Calculated properties

SiOCH, modeled as methylated amorphous SiO2 with 2.8 Si-CH3 and 1.4 OH per nm², reaction O-H* + HfCl4 → O-HfCl3* + HCl, 1.45 nm² cell, gas at 10 Pa / transition-state theory on optB88-vdW//r2SCAN+rVV10 (remark: r2SCAN+rVV10 missed its lab check on sticking probabilities; one patch of a glass that a learned potential made; the slab may have a lower form) / common logarithm of the net per-site reaction rate in s⁻¹ at 150 °C, competition from other reactions ignored 4.0 / common logarithm of the net per-site reaction rate in s⁻¹ at 250 °C, competition from other reactions ignored 3.6 / common logarithm of the net per-site reaction rate in s⁻¹ at 350 °C, competition from other reactions ignored 3.0 / common logarithm of the net per-site reaction rate in s⁻¹ at 450 °C, competition from other reactions ignored 2.6
bare Ru(0001), reaction [C6H15O3Si]* + Ru(PhEt)(Et-chd) → [C6H15O3Si]Ru(PhEt)* + Et-chd (Ru(PhEt)(Et-chd) = (1-ethyl-1,4-cyclohexadiene)(ethylbenzene)ruthenium) at a full inhibitor layer of trimethoxy(propyl)silane (bound by Si(nPr)(OMe)3 → SiC6H15O3* + ½ H2; 1.9 per nm²), less one molecule per cell,, 1.57 nm² cell, gas at 10 Pa / transition-state theory on rev-vdW-DF2//r2SCAN+rVV10 (remark: not checked against measurements; from a constrained structure, not a true saddle; the constraint may raise the top; with estimated vibrations) / common logarithm of the net per-site reaction rate in s⁻¹ at 150 °C, competition from other reactions ignored -31.9 / common logarithm of the net per-site reaction rate in s⁻¹ at 250 °C, competition from other reactions ignored -24.0 / common logarithm of the net per-site reaction rate in s⁻¹ at 350 °C, competition from other reactions ignored -20.3